Simulation summary

compound; symmetry; method; density of states within about 0.2 eV of the Fermi level [states/eV per atom]; Drude plasma energy (mean over directions) [eV]; Drude plasma energy (in the basal plane) [eV]; Drude plasma energy (along c) [eV]; resistivity times mean free path, ρλ (mean over directions) [10⁻¹⁶ Ω m²]; resistivity times mean free path, ρλ (in the basal plane) [10⁻¹⁶ Ω m²]
BaCaMg; P4/nmm, tetragonal; DFT (r2SCAN); 1.070; 3.069; 3.228; 2.723; 22.66; 20.09